Formula, Space group, System, Functional, Remark, Result
orthorhombic RuFeIr4, Pmmm, "(110) surface, 4.4 Å film", GGA-PBEsol, -, magnetic moment 0.4 μ_B/atom
rhombohedral Ag2PbMnCl6, R-3, "(11-20) surface, 13.3 Å film", BEEF-vdW, doubtful: it includes the strain energy of another functional's geometry, surface energy 0.2 J/m2